crystal, space group, system, method, remark, low-frequency dielectric constant, expt.
Mg3Y2O6, R3m, -, PBEsol, -, 12.6, -
GaN, -, +1% (10-10) biaxial strain, r2SCAN, -, 10.1, "unstrained GaN (wurtzite, P63mc): static permittivity = 9"
Zn4As2IBr, I-4, +0.8% biaxial strain in the (100) plane, PBEsol, doubtful, 14.6, -
anticotunnite Li2O, -, -1% [010] uniaxial strain, r2SCAN+D4, -, 12.7, "unstrained Li2O (Fm-3m): static permittivity = 6 (at 7-15 GHz, before irradiation, microwave cavity perturbation)"
Bi2SO6, Ccce, -, r2SCAN, -, 65.8, -
K2LiOCl, P4/mmm, -, PBEsol, -, 8.4, -
MgCd2S2Se, Imm2, -, PBEsol, -, 8.9, -
Ba3Al4O9, R-3m, -, PBEsol, -, 17.4, -
MgB2O4, Cccm, -, r2SCAN, -, 11.6, -
KLiO, Cmce, under +0.75% shear between [100] and [010], PBEsol, -, 10.5, -
BeZn3Se4, P-4m2, -, PBEsol, -, 9.7, -
NaBaSF, P4/nmm, -, r2SCAN+D4, -, 10.5, -
SnSiO3, R-3, -, PBEsol, -, 9.9, -
Ga4AlBN6, R3, -, r2SCAN+D4, -, 9.8, -
AgAlO2, Pna21, -2.4% (001) biaxial strain, PBEsol, doubtful, 9.5, -
LaAuSe2, C2/m, -2% (001) biaxial strain, r2SCAN, -, 13.9, -
Al5P2As3, I-4m2, -1% (110) biaxial strain, r2SCAN, -, 9.9, -
CaZnAsF, P4/nmm, -, PBEsol, doubtful, 21.2, -
Rh4Bi4Se3S, R3, -, PBEsol, doubtful, 42.1, -
Al4SiGe3P4, Cm, -2% (001) biaxial strain, PBEsol, doubtful, 12.6, -
AlIn3SnO8, Cm, -, r2SCAN, -, 9.6, -
Rb2CaCl2I2, I4/mmm, -, r2SCAN, -, 7.0, -
SrH2PbO2BrCl, Cm, +2% [100] uniaxial strain, PBEsol, -, 13.9, -
GaGeO3, P-31m, -1.2% [11-20] uniaxial strain, PBEsol, -, 10.0, -